Computed values

r²SCAN run on SrEuAg2S2F2 in P4mm finished: main component V_zz of the EFG tensor at Eu = 5.55 ×10²¹ V/m², asymmetry parameter of the electric field gradient at Eu = 0.00, Eu quadrupolar coupling constant C_Q (absolute value) = 121 MHz, maximum europium nuclear quadrupole resonance (NQR) frequency = 36.3 MHz, main component V_zz of the EFG tensor at F = -0.93 ×10²¹ V/m², asymmetry parameter of the electric field gradient at F = 0.50